First-principles data

Formula, System, Functional, Remark, IAO partial charge on O in the ground state [e]
SiO2 on the {0001} faces of 4H-SiC, O atom (bonded to 2 Si at 1.61 to 1.62 Å with an angle of 156°; 3.1 Å from the defect's centre; 2.0 Å into the amorphous SiO2 from the interface at the C face (000-1) of 4H-SiC) at a C dangling bond (backed by three Si) with P in place of the C (charge 0; 0.3 Å into the 4H-SiC from the interface at the C face (000-1) of 4H-SiC) in a stack, HSE06, one small model of the interface, -0.91
non-crystalline Al2O3 layer over a non-crystalline In3GaZn2O8 underlayer, O atom (bonded to 1 W at 1.78 Å and 1 Zn at 2.15 Å with an angle of 102°; bonded to the added W; 6.3 Å into the amorphous In3GaZn2O8 from the other interface) at W on In's site with added H (charge +3; spin moment 1 μB; 7.0 Å into the amorphous In3GaZn2O8 from the interface) in a stack, HSE06, one small model of the interface; includes a wider rearrangement of the stack, -0.74
Si(110)–SiO2 interface, O atom (bonded to 2 Si at 1.61 to 1.63 Å with an angle of 160°; 3.5 Å from the defect's centre; 2.8 Å into the amorphous SiO2 from the interface) at a Si dangling bond (backed by two O and one Si) with added SH (charge 0; 2.1 Å into the amorphous SiO2 from the interface) in a stack, HSE06, one small model of the interface, -0.92
amorphous ZrO2 on amorphous Al2O3, O atom (bonded to 4 Zr at 2.13 to 2.27 Å; 2.3 Å from the defect's centre; 4.2 Å into the amorphous ZrO2 from the interface) at an O vacancy (charge 0; 5.5 Å into the amorphous ZrO2 from the interface) in a stack, HSE06, one small model of the interface, -0.80
monoclinic-phase (001) HfO2 on top of a-SiO2, O atom (bonded to 2 Si at 1.59 to 1.60 Å with an angle of 155°; 2.5 Å from the defect's centre; 2.1 Å into the amorphous SiO2 from the interface) at interstitial H (charge -1; 4.1 Å into the amorphous SiO2 from the interface) in a stack, HSE06, one small model of the interface, -0.92